With HSE06@PBE, we obtain for W4S5Se3 in No. 156 a calculated E_gap of 1.20 eV.

Calculations on anatase TiO2 in I41/amd (-1.5% biaxial strain in the (001) plane) with r2SCAN0 yield a calculated E_gap of 4.90 eV. When unstrained TiO2 (anatase, I41/amd) is measured, the band gap is 3.15 eV.

With DFT (PBE), we obtain for GaInSeTe in No. 69 (+0.75% biaxial strain in the (001) plane) a calculated E_gap of 0.00 eV.

Calculations on Mg2PBr in R3m (-3% biaxial strain in the (11-20) plane, other dimensions held) with GW (G₀W₀@PBE) yield a calculated E_gap of 1.26 eV.

With DFT (PBE), we obtain for Sc3GaAl2N6 in Cm (+3.38% shear strain between [100] and [001]) a calculated E_gap of 2.58 eV.

With DFT-LDA, we obtain for TiGeO4 in No. 115 (at 4 GPa) a calculated E_gap of 1.77 eV.

Calculations on K4PbI6 in Pbam (+2% uniaxial strain along [001]) with HSE06@PBE yield a calculated E_gap of 3.76 eV.

Calculations on ZrHfO4 in No. 7 (-2.4% biaxial strain in the (001) plane) with GLLB-SC yield a calculated E_gap of 7.16 eV.